Crystal  Space group  Case  Functional  Remark  Result
intermetallic Sn2HgBi2 (1 0 0) surface  P4/mbm, no. 127  slab thickness = 8.6 Å  HSE06  doubtful  density of states within about 0.2 eV of the Fermi level 0.390 states/eV per atom
Ti3AlO  Cmcm  (110) surface, 11.6 Å film  HSEsol  -  density of states within about 0.2 eV of the Fermi level 0.506 states/eV per atom
LaRh2B2N (1 0 0) surface  I4/mmm, no. 139  slab thickness = 7.7 Å  MS0  doubtful  density of states within about 0.2 eV of the Fermi level 0.313 states/eV per atom
magnesium iridium germanide MgIrGe  P-62m, no. 189  (10-10)-oriented surface, slab thickness = 5.7 Å  r2SCAN  -  density of states within about 0.2 eV of the Fermi level 0.618 states/eV per atom
intermetallic TaW2Mo4  I4mm, no. 107  -  HSE06  -  density of states within about 0.2 eV of the Fermi level 0.275 states/eV per atom
intermetallic LaYAgAl  F-43m, no. 216  -  OFR2  -  density of states within about 0.2 eV of the Fermi level 0.931 states/eV per atom; mean Fermi velocity 2.194 10⁵ m/s
Au4CuGa  Cmmm  (010) surface, 10.9 Å film  vdW-DF3-opt2  -  density of states within about 0.2 eV of the Fermi level 0.326 states/eV per atom
hafnium indium boride Hf2InB2  Cmmm, no. 65  (1 1 0)-oriented surface, slab thickness = 9.1 Å  MS0  -  density of states within about 0.2 eV of the Fermi level 0.366 states/eV per atom
titanium cobalt phosphide TiCo2P2  P-3m1, no. 164  (11-20)-oriented surface, slab thickness = 7.2 Å  PBEsol  -  density of states within about 0.2 eV of the Fermi level 1.046 states/eV per atom
Zr3Fe2Cu  P4/mmm  -  PBEsol  -  density of states within about 0.2 eV of the Fermi level 0.739 states/eV per atom; shear modulus (Hill average) 51.33 GPa; Young's modulus (Hill average) 138.8 GPa; elastic constant C11 254.4 GPa; elastic constant C12 109.8 GPa; elastic constant C13 110.4 GPa
manganese zinc carbide Mn2ZnC  R-3m, no. 166  (11-20)-oriented surface, slab thickness = 4.2 Å  r2SCAN  -  density of states within about 0.2 eV of the Fermi level 0.517 states/eV per atom; spin polarisation near the Fermi level -21.32 %; largest spin moment on one atom 3.260 μB
intermetallic CaPtZnAl2  I4mm, no. 107  -  r2SCAN  -  density of states within about 0.2 eV of the Fermi level 0.459 states/eV per atom
intermetallic Hf2IrCo2  -  (100) film, thickness t ≈ 10 Å (ordered-cell indices), Ni substitution at the outermost Co sites  r2SCAN  -  density of states within about 0.2 eV of the Fermi level 0.794 states/eV per atom
SrAl2H2  P-3m1  -  r2SCAN  -  density of states within about 0.2 eV of the Fermi level 0.043 states/eV per atom
LaZrPd2  P4/mmm  (110) surface, 9.5 Å film  HSE06  doubtful  density of states within about 0.2 eV of the Fermi level 0.570 states/eV per atom
intermetallic Mg2PtSn (0001) surface  P63/mmc, no. 194  slab thickness = 12.6 Å  r2SCAN  doubtful  density of states within about 0.2 eV of the Fermi level 0.295 states/eV per atom